Computed values

Calculations on ZnNi$_3$S$_4$ (space group #5) with r2SCAN+rVV10 yield an E$_{form}$ of -0.5 eV per atom.

Calculations on MgMoO$_4$ (space group #63) (treated as non-magnetic) with DFT-r2SCAN yield an E$_{form}$ of -2.5 eV per atom. When MgMoO4 (C2/m) is measured, the formation enthalpy is -329.9 kcal/mol, or -2.384 eV/atom (298 K).

With r2SCAN+rVV10, we obtain for Ir3O7 (space group C2/c) an E$_{form}$ of -0.8 eV per atom.

With DFT-r2SCAN, we obtain for ScCo$_4$Al$_8$ (space group #139) an E$_{form}$ of -0.5 eV per atom.

With r2SCAN+U, we obtain for Mo$_3$O$_5$ (space group #15) an E$_{form}$ of -1.9 eV per atom.

Calculations on berlinite (AlPO$_4$) with DFT-r2SCAN yield an E$_{form}$ of -2.9 eV per atom. Measurements on it find a formation enthalpy of -1733.4 kJ/mol (berlinite, 298.15 K).

With DFT-r2SCAN, we obtain for LaYTiO5 (space group Pnma) an E$_{form}$ of -3.7 eV per atom.

Calculations on Ga (space group #63) (treated as non-magnetic) with DFT-r2SCAN yield an E$_{form}$ of 0.0 eV per atom.

With DFT-r2SCAN, we obtain for Co3Ni3Cu (space group P6/mmm) an E$_{form}$ of 0.2 eV per atom.

With DFT-r2SCAN, we obtain for ZrN (space group P63/mmc) an E$_{form}$ of -1.8 eV per atom. Measurements on ZrN (Fm-3m) find a formation enthalpy of -87 kcal/mol (298 K).

With DFT-r2SCAN, we obtain for CoRh$_3$O$_6$ (space group #160) an E$_{form}$ of -1.0 eV per atom.

With DFT-r2SCAN, we obtain for Ge$_2$MoN$_4$ (space group #194) an E$_{form}$ of -0.3 eV per atom.